Computed values

formula  symmetry  functional  result
CrSbO4  I4_1md  r²SCAN+U+rVV10  mean atomic volume 10.8 Å^3/atom
Si2B11O10S7  P-3  r²SCAN+rVV10  calculated direct gap E_g^dir 3.32 eV
KLi2VS4  I-42m  r²SCAN+rVV10  mean atomic volume 22.0 Å^3/atom
Sc2AsS  P4/mmm  r²SCAN  B_0 98 GPa